RPBE on rescaled r2SCAN geometries gives a free-standing 0.62 nm thick (111) film of NiSi₂ in Fm3̄m (6-atomic-layer slab, Si-terminated on both sides, unrelaxed spacing of 0.78 Å to the subsurface Ni layer, ordered F adlayer of 8 atoms/nm² on the top surface) a density of states at the Fermi level (per atom of the conductor) of 0.453 states/(eV atom).